Within r2SCAN, the Hf-Ni-Al compound Hf2Ni2Al (space group P4/mbm) is found to have a DOS near E_F (about ±0.4 eV) of 0.574 states/eV per atom.
Within PBEsol, arsenic-site silicon in Ga4N3As (space group P3m1) (1 in 4) is found to have a DOS near E_F (about ±0.4 eV) of 0.096 states/eV per atom.
LaIr3 (space group C2/m) was studied in r2SCAN, where its DOS near E_F (about ±0.4 eV) equals 0.790 states/eV per atom.
A neutral vacancy on the palladium sublattice (next to 3 Ca and 6 Pb) in Ca-Pd-Pb compound CaPdPb (space group P-62m) (27-atom cell) was studied in r2SCAN, where its DOS near E_F (about ±0.4 eV) equals 0.454 states/eV per atom.
Within PBE, molybdenum tungsten silicide (MoWSi4) (space group Cmmm) is found to have a DOS near E_F (about ±0.4 eV) of 0.124 states/eV per atom.
lanthanum manganese antimonide (La2MnSb4) (space group P-4m2) was studied in r2SCAN, where its DOS near E_F (about ±0.4 eV) equals 0.350 states/eV per atom and its maximum atom-resolved spin moment equals 3.962 Bohr magnetons.
Within r2SCAN, neutral interstitial carbon in cobalt nickel silicide (CoNi2Si6) (space group Immm) (36-atom cell) is found to have a DOS near E_F (about ±0.4 eV) of 0.180 states/eV per atom.
Within LDA, Cu5ZnS4Te2 (space group P3m1) is found to have a DOS near E_F (about ±0.4 eV) of 0.405 states/eV per atom.
h-ZrRuP (space group P-62m) was studied in rSCAN, where its DOS near E_F (about ±0.4 eV) equals 0.488 states/eV per atom.
Within SCAN, platinum-site zinc in strontium palladium platinum arsenide (SrPdPtAs2) (space group Cmme) (1 in 6) is found to have a DOS near E_F (about ±0.4 eV) of 0.415 states/eV per atom.
Within PBE, a neutral vacancy on the platinum sublattice (next to 3 Pt and 3 Te) in mitrofanovite Pt3Te4 (28-atom cell) is found to have a DOS near E_F (about ±0.4 eV) of 0.413 states/eV per atom.
tantalum niobium carbide (TaNb3C4) (space group Pmm2) was studied in r2SCAN, where its DOS near E_F (about ±0.4 eV) equals 0.223 states/eV per atom.
Aluminum-site silicon (4-fold site) in Ru-Cu-Al compound RuCuAl4 (space group R-3m) (1 in 16) was studied in PBEsol, where its DOS near E_F (about ±0.4 eV) equals 0.358 states/eV per atom.
Within GFN1-xTB (tight binding), Si2GeC (space group Pm) is found to have a DOS near E_F (about ±0.4 eV) of 0.097 states/eV per atom and an energy of mixing ΔE_mix (reference states: SiGe and SiC, both in space group Pm) of 20.01 meV/atom.
Within r²SCAN+rVV10, titanium tantalum niobium nitride (TiTa3Nb2N6) (space group Pm) is found to have a DOS near E_F (about ±0.4 eV) of 0.275 states/eV per atom.
Within PBE, the Ti-Ta-Al compound TiTaAl2 (space group P2/m) is found to have a DOS near E_F (about ±0.4 eV) of 0.882 states/eV per atom.